First-principles data

With DFT (PBEsol), we obtain for CuSrSF (space group P4/nmm) (uniaxially strained by -3.6% along [001], zero transverse strain) a median energy of the optical transitions of 6.018 eV, an energy relative to the unstrained cell of 7.846 meV/atom and a uniaxial stress, positive in tension of -4.059 GPa.
With hybrid DFT (HSE06), we obtain for GaCoRbF6 (space group P312) a magnetic moment of 0.3 μB/atom.
With DFT (r2SCAN), we obtain for Li3AsO4 (space group P-43n) (ε_biax = +1.5% in the (001) plane) an electron effective mass of 0.58 m_e.
With DFT (r2SCAN), we obtain for ordered Hf0.5Zr0.5Fe2 (space group P-3m1) a formation energy of -0.2 eV/atom.
Calculations on ZnGeF6 (space group P-31c) with OFR2 yield an electron effective mass of 0.49 m_e.
With rev-vdW-DF2, we obtain for Se (space group C2/c) an electron effective mass of 0.25 m_e.
Calculations on SrCF (space group C2/m) (ε_biax = -4.5% in the (001) plane) with PET-MAD-S 1.6 (machine-learned potential) yield a volume of 17 Å³/atom.
As measured, TiO2 (P42/mnm) has a formation enthalpy of -944.75 kJ/mol (rutile, 298.15 K, oxygen combustion calorimetry). With SevenNet-0 (machine-learned potential), we obtain for rutile TiO2 a formation energy of -3.1 eV/atom.
Calculations on Cs2NiRhS4 (space group P2/c) (-1% uniaxial strain along [010]) with DFT (PBEsol) yield a density of states within about 0.4 eV of the Fermi level of 0.412 states/eV per atom, a spin polarisation near the Fermi level of 42.12 %, a largest spin moment on one atom of 0.589 μB, an energy relative to the unstrained cell of 0.676 meV/atom and a uniaxial stress, positive in tension of -0.943 GPa.
With DFT (r2SCAN), we obtain for AlB2-type PuB2 (uniaxial strain ∥ [0001]: +3%) (remark: not the ground state) a computed band gap of 0.0 eV.
With PET-MAD-S 1.6 (machine-learned potential), we obtain for PbCs2Cl2At2 (space group I4/mmm) a volume of 46 Å³/atom.
With DFT (PBEsol), we obtain for B5PAs3Sb (space group R3m) (ε_biax = +1% in the (0001) plane) a hole mass (harmonic mean over directions) of 0.284 m_e, an energy relative to the unstrained cell of 2.925 meV/atom and a mean in-plane stress, positive in tension of 3.337 GPa.